CeRuPO (P4/nmm) by r²SCAN => average interband dielectric loss factor ε″ over the 800–2500 nm band 17
La4PtPTe2 (P2/m, #10) by r²SCAN+rVV10 => average interband dielectric loss factor ε″ over the 800–2500 nm band 11
Ho4NiB14 (P4/mnc, #128) by r²SCAN => average interband dielectric loss factor ε″ over the 800–2500 nm band 31
MgNiB4 (Cmmm) by r²SCAN => average interband dielectric loss factor ε″ over the 800–2500 nm band 13
SrCd2Ga2 (I4/mmm, #139) by r²SCAN => average interband dielectric loss factor ε″ over the 800–2500 nm band 14
Mg2Ge (P-62m, #189) by r²SCAN => average interband dielectric loss factor ε″ over the 800–2500 nm band 7.4
La5PdSe4 (I4/mmm, #139) by r²SCAN+rVV10 => average interband dielectric loss factor ε″ over the 800–2500 nm band 21
TaRh6In5 (Cmmm, #65) by r²SCAN => average interband dielectric loss factor ε″ over the 800–2500 nm band 23
LaPdGa6 (P4/mmm, #123) by r²SCAN => average interband dielectric loss factor ε″ over the 800–2500 nm band 42
Au5Sb (C2/m, #12) by r²SCAN => average interband dielectric loss factor ε″ over the 800–2500 nm band 52
La2Ir2Si2B (C2/m, #12) by r²SCAN => average interband dielectric loss factor ε″ over the 800–2500 nm band 23
Tm3Ru (Pnma) by r²SCAN => average interband dielectric loss factor ε″ over the 800–2500 nm band 39
Pd8Bi2Te (C2/m, #12) by r²SCAN => average interband dielectric loss factor ε″ over the 800–2500 nm band 38
La2RhPt3As4 (P-4m2) by r²SCAN => average interband dielectric loss factor ε″ over the 800–2500 nm band 31
BaLa5P6 (C2/m, #12) by r²SCAN+rVV10 => average interband dielectric loss factor ε″ over the 800–2500 nm band 5.9
CaAu7Zn5 (Imm2, #44) by r²SCAN => average interband dielectric loss factor ε″ over the 800–2500 nm band 58
ordered YGa2.5Al0.5 (I4/mmm, #139) by r²SCAN => average interband dielectric loss factor ε″ over the 800–2500 nm band 27
Nb2NiZn (P4/mmm, #123) by r²SCAN => average interband dielectric loss factor ε″ over the 800–2500 nm band 37
Ca4Ag3Au (P4/mmm, #123) by r²SCAN => average interband dielectric loss factor ε″ over the 800–2500 nm band 4.1
Y3Cu4Sn4 (Immm, #71) by r²SCAN => average interband dielectric loss factor ε″ over the 800–2500 nm band 21
Y2CuAu3Si4 (P-4m2) by r²SCAN => average interband dielectric loss factor ε″ over the 800–2500 nm band 20
YPd7Zn5 (Imm2, #44) by r²SCAN => average interband dielectric loss factor ε″ over the 800–2500 nm band 46
Ti3TaFe2 (P4/mmm, #123) by r²SCAN => average interband dielectric loss factor ε″ over the 800–2500 nm band 42
La2HfRh3As4 (P-4m2, #115) by r²SCAN => average interband dielectric loss factor ε″ over the 800–2500 nm band 23